First-principles data

Q: What does LDA give for a Sn substitutional on In (Sn_In) in AlGa2InO6 (R3) (site fraction 1/4)?
A: The lattice constant a is 5.043 Å, the lattice constant c is 13.47 Å, the mean distance from the doped site to its 6 nearest neighbours is 2.168 Å and the change in volume per atom is 0.792 %.

Task: estimate the LDA (VWN) result for a sheet of MoTaS4 (Pmmn) (layer number N = 1).
Answer: density of states within about 0.2 eV of the Fermi level 0.455 states/eV per atom

Task: estimate the PBEsol result for the neutral Si vacancy (V_Si) (site 4 of 10) in Ge2Si5 (P1) (supercell of 28 atoms).
Answer: theoretical gap between filled and empty levels 0.000 eV

Task: estimate the PBE result for a (010)-oriented surface of Nb2TaN3 (Amm2) (t_film = 5.9 Å).
Answer: mean distance to the nearest neighbour 2.119 Å, distance between the film's outermost nuclei 4.281 Å and shortest distance between two atoms 2.051 Å

Measurements on NiO (Fm-3m) find a work function of 6.3 eV (photoemission spectroscopy).
Task: estimate the PBE result for a (001)-oriented surface of nickel oxide (Fm-3m) (t_film = 6.1 Å) (remark: doubtful).
Answer: work function 3.98 eV

Q: What does rev-vdW-DF2 give for Mo2WTaS8 (P3m1)?
A: The density of states within about 0.4 eV of the Fermi level is 0.188 states/eV per atom.

Task: estimate the r2SCAN result for the neutral Cu vacancy (V_Cu) (site 2 of 2) in SnGaCu6 (P-6m2) (24-atom simulation cell, with respect to the elemental phases).
Answer: formation energy 0.54 eV

Task: estimate the r2SCAN result for SnHfS4 (I-4m2).
Answer: lattice constant a 4.993 Å, lattice constant c 12.19 Å, density 4.650 g/cm³, mean distance to the nearest neighbour 2.512 Å and mean distance from Hf to its 6 nearest neighbours 2.534 Å

Task: estimate the PBEsol result for a (11-20)-oriented surface of AgCuBr2 (R3m) (t_film = 4.1 Å).
Answer: ionization potential 5.02 eV

Task: estimate the PET-OMat-S (machine-learned potential) result for a (010)-oriented surface of Al2GaP3 (Imm2) (t_film = 17.4 Å).
Answer: surface energy 0.92 J/m²

Q: What does r2SCAN+D3(BJ) give for a sheet of alpha-silver(II) fluoride (Pbca) (2 monolayers)?
A: The density of states within about 0.2 eV of the Fermi level is 0.516 states/eV per atom.

Q: What does HSE06+D3(BJ) give for the neutral Li vacancy (V_Li) in Li2ClBr (R-3m) (supercell of 28 atoms)?
A: The theoretical widest gap near the Fermi level is 6.304 eV and the theoretical gap between filled and empty levels is 0.000 eV.

Task: estimate the r2SCAN+D3(BJ) result for a sheet of MoWSSe3 (Pmn21) (layer number N = 1) (remark: doubtful).
Answer: ionization potential 5.40 eV

Q: What does rev-vdW-DF2 give for In substituting for Sc in Sc2GaN3 (P-3m1) (1 in 8) (remark: doubtful: the cell isn't fully relaxed)?
A: The substitution energy is 5.02 eV.

Q: What does GFN1-xTB (tight binding) give for CSi11 (C2)?
A: The volume is 19.8 Å³ per atom.

Q: What does PBEsol give for a (100)-oriented surface of W3Ge2Si4 (C2/m) (t_film = 16.0 Å) (remark: doubtful: it includes the strain energy of another functional's geometry)?
A: The surface energy is 2.35 J/m².

Task: estimate the rVV10 result for MoWTe4 (Pmmn).
Answer: lattice constant a 3.599 Å, lattice constant b 14.23 Å, lattice constant c 6.235 Å, density 8.217 g/cm³, mean distance to the nearest neighbour 2.766 Å and mean spacing of the layers 7.117 Å

Task: estimate the PBE result for the neutral Ta vacancy (V_Ta) in ilmenite-type lithium tantalate (R-3) (supercell of 40 atoms) (remark: doubtful: the moment doesn't fit the electron count, so bands are partly filled on this k-mesh).
Answer: net spin moment of the cell 1.928 μB and largest spin moment on one atom 0.442 μB

Task: estimate the PBE result for the (110) surface of B2 CoAl (Pm-3m) (6.0 Å film) (remark: doubtful: it includes the strain energy of another functional's geometry).
Answer: surface energy 2.15 J/m²

Task: estimate the r2SCAN+rVV10 result for neutral Si on the Ge site (Si_Ge) in GeSi7 (R3) (supercell of 32 atoms).
Answer: density of states within about 0.4 eV of the Fermi level 0.084 states/eV per atom

Task: estimate the r2SCAN result for Nb3TaC4 (Pm-3m).
Answer: theoretical band gap 0.00 eV

Task: estimate the vdW-DF-C09 result for Sb3GaSe4Te2 (Cm).
Answer: formation energy -0.26 eV per atom

Q: What does PBE give for a sheet of Sn3NbS8?
A: The work function is 5.97 eV.

In experiments on NbC (Fm-3m), the work function is 4.02 eV (298 K).
Task: estimate the PBE result for a (001)-oriented surface of rocksalt niobium carbide (Fm-3m) (t_film = 13.5 Å).
Answer: work function 3.64 eV